| Compound | Symmetry | System | Theory | Remark | Substitution energy E_sub [eV] |
|---|---|---|---|---|---|
| Al2NP | Pmc21 | oxygen dopant on a nitrogen site (O_N), 1 in 16 | DFT (PBEsol) | - | -1.27 |
| Cu2GeS3 | Imm2 | zinc dopant on a copper site (Zn_Cu), 1 in 10 | hybrid DFT (HSE06) | - | -0.22 |
| wurtzite-stannite Cu2S4SnZn | - | lead dopant on a tin site (Pb_Sn), 1 in 4 | GAM | doubtful: it includes the strain energy of another functional's geometry | 1.14 |
| Mg2S7SeZn6 | Pm | arsenic dopant on a sulfur site (As_S) (site 1 of 7), 1 in 14 | r²SCAN+D3(BJ)-ATM | - | 2.81 |
| BiSe4Te | P-1 | germanium dopant on a bismuth site (Ge_Bi), 1 in 6 | r²SCAN+D3(BJ) | - | 0.10 |
| CdS4Yb2 | I41/amd | indium dopant on a cadmium site (In_Cd), 1 in 4 | DFT (PBEsol) | - | -0.87 |
| Co13Ga3 | Amm2 | silicon dopant on a gallium site (Si_Ga) (next to 11 Co and 1 Ga), 1 in 6 | DFT (PBEsol) | - | -0.90 |
| lacunar spinel AlS8V4 | F-43m | bromine dopant on a sulfur site (Br_S) (4-fold site), 1 in 16 | hybrid DFT (HSE06) | doubtful: the cell isn't fully relaxed | -4.24 |
| D022 TiAl3 | I4/mmm | Au substituting for Ti, 1 in 9 | MACE-MPA-0 (machine-learned potential) | - | 1.62 |
| Al5CuTi | R3m | zirconium dopant on a titanium site (Zr_Ti), 1 in 4 | optB88-vdW | doubtful: it includes the strain energy of another functional's geometry | 0.11 |
| LaPd4Se2 | P42/mnm | tellurium dopant on a selenium site (Te_Se), 1 in 8 | TM | doubtful: it includes the strain energy of another functional's geometry | 0.01 |
| BNaO4Ti | I-4 | cadmium dopant on a boron site (Cd_B), 1 in 5 | DFT (PBEsol) | - | 6.34 |
| Ca2TiPt3Si4 | C222 | Pd substituting for Pt (4-fold site), 1 in 9 | hybrid DFT (HSE06) | - | 0.68 |
| CSi11 | P3m1 | germanium dopant on a carbon site (Ge_C), 1 in 4 | DFT (r2SCAN) | - | -2.65 |
| LuHCl | - | O substituting for H in a sheet, 1 in 8 | SevenNet-0 (machine-learned potential) | - | -4.80 |
| Tl2MoO4 | C2 | V substituting for Mo, 1 in 4 | DFT (PBEsol) | - | 0.40 |
| Cd3Cl3P | Pm | lithium dopant on a cadmium site (Li_Cd) (site 2 of 3), 1 in 12 | DFT (r2SCAN) | - | -0.42 |
| AlB2-type B2Mn | P6/mmm | arsenic dopant on a manganese site (As_Mn), 1 in 8 | SevenNet-0 (machine-learned potential) | not the ground state | 3.34 |
| Ge3Nb4Si5Ti4 | Pm | lead dopant on a silicon site (Pb_Si) (site 3 of 5), 1 in 10 | DFT (PBEsol) | - | 2.35 |
| FeSn2 | I4/mcm | Ti substituting for Fe, 1 in 8 | PET-OMat-S (machine-learned potential) | not the ground state | -0.60 |
| LiNi2P2 | I4/mmm | Mg substituting for Li, 1 in 5 | hybrid DFT (HSE06) | doubtful: it includes the strain energy of another functional's geometry | 0.02 |
| GaIn2Se3 | C2/m | silicon dopant on an indium site (Si_In) (next to 1 In and 3 Se), 1 in 12 | HSE06+D3(BJ) | doubtful: it includes the strain energy of another functional's geometry | 1.87 |
| BGeNaO4 | I-4 | lead dopant on a sodium site (Pb_Na), 1 in 8 | WC | doubtful: it includes the strain energy of another functional's geometry | 4.65 |
| AgInMg2Te4 | I-42m | lead dopant on an indium site (Pb_In), 1 in 5 | r²SCAN+rVV10 | - | 1.17 |